Calculated properties

MgMo$_2$O$_7$ (P2$_1$/c), oxygen vacancy (V$_{\mathrm{O}}$) by the study of a defect (r2SCAN, against HSE06's band edges) -> energy to form one oxygen vacancy in the most reducing (O-poor) limit, with the Fermi level at the centre of the band gap 1.39 eV
Rb$_3$InO$_3$ (P2$_1$/c), oxygen vacancy (V$_{\mathrm{O}}$) by the study of a defect (r2SCAN, against HSE06's band edges) -> energy to form one oxygen vacancy in the most reducing (O-poor) limit, with the Fermi level at the centre of the band gap -0.25 eV
Ag$_3$BiO$_3$ (I4$_1$), oxygen vacancy (V$_{\mathrm{O}}$) by the study of a defect (r2SCAN, against HSE06's band edges) -> energy to form one oxygen vacancy in the most reducing (O-poor) limit, with the Fermi level at the centre of the band gap 1.96 eV
Rb5NdO4 (Pbca), O vacancy by the study of a defect (r2SCAN, against HSE06's band edges) -> energy to form one oxygen vacancy in the most reducing (O-poor) limit, with the Fermi level at the centre of the band gap 0.93 eV
K$_2$Ta$_4$O$_{11}$ (R-3c), oxygen vacancy (V$_{\mathrm{O}}$) by the study of a defect (r2SCAN, against HSE06's band edges) -> energy to form one oxygen vacancy in the most reducing (O-poor) limit, with the Fermi level at the centre of the band gap -1.61 eV